Calculated properties

BiSeBr (bismuth selenide bromide), neutral Br vacancy in a sheet, 36-atom cell
functional: DFT-HSE06
theoretical largest E_g near the Fermi energy: 1.296 eV
theoretical HOMO-LUMO energy gap ΔE_HL: 0.497 eV
net magnetic moment of the simulation cell (spin only): 1 μ_B

monoclinic FeZr10Sb5 in C2, No. 5, Sc substitutional on Zr (6-fold site), 1 in 20
functional: DFT-r2SCAN
remark: doubtful: it includes the strain energy of another functional's geometry
substitution energy: -0.07 eV

monoclinic Ga2V6CN in C2/m, No. 12
functional: DFT-PBEsol
enthalpy of formation: -0.64 eV/atom

cubic MoW2Ta(110) slab in Fm-3m, No. 225, 6.7 Å film
functional: DFT-HSE06
remark: doubtful: it includes the strain energy of another functional's geometry
surface energy σ: 3.57 J m⁻²

Mn2Pd6Ag in C2/m
functional: DFT-PBEsol
remark: not the ground state
magnetic moment: 1.04 μB per atom

orthorhombic GaZn2AgSe4 in Fmm2, No. 42
functional: DFT-r2SCAN
cell volume per atom: 23.8 Å^3/atom

AuAg3In in R3m, Zn substituting for In, 1 in 7
functional: DFT-r2SCAN
a-axis length: 2.993 Å
c: 35.32 Å
⟨d_NN⟩ (dopant site, 12-fold coordination): 2.942 Å
change in cell volume per atom: -1.768 %

trigonal Si5C3 in P3m1, No. 156, neutral Li interstitial, 32-atom cell, Si-rich
functional: PET-MAD-S 1.6 (machine-learned potential)
E_form: 1.16 eV